According to PBEsol, ordered Al0.6In0.2Ga0.2P0.6As0.4 (Pm, #6) has a hole conductivity effective mass (directional harmonic mean) of 0.283 m_0 and a mixing enthalpy with respect to R3m In4GaP3As2 and R3m Al4GaP3As2 of 6.600 meV atom⁻¹.
According to PBE, the (11-20) surface of NbMoN2 (P-6m2) (4.4 Å film) (remark: doubtful: it includes the strain energy of another functional's geometry) has a surface energy per unit area of 1.97 J m-2.
According to PET-MAD-S 1.6 (machine-learned potential), MoP2 (C2/m, #12) has a formation enthalpy of -0.53 eV per atom.
According to rev-vdW-DF2, a sheet of SnBiInTe4 (R3m) (1 layer) (remark: doubtful) has an electron affinity χ of 4.73 eV.
At the PBE level, a neutral vacant Li site (site 1 of 2) in β-Li3PO4 (simulation box of 32 atoms) shows an average outward displacement of the defect's nearest neighbors of 0.171 Å and a maximum atomic displacement in the host lattice of 0.203 Å.
At the PBEsol level, Ba2SrHf3O9 (Cmmm, #65) (remark: doubtful) shows a hole conductivity effective mass (directional harmonic mean) of 1.206 m_0.
At the LDA level, the (100) facet of SrAg2As2 (P4/nmm, #129) (8.8 Å slab) shows a work function of 4.35 eV.
According to revTPSS, Ni2TlSe2 (I4/mmm, #139) has a mean density of states in a window of roughly ±0.4 eV centred on E_F of 0.983 states/eV per atom.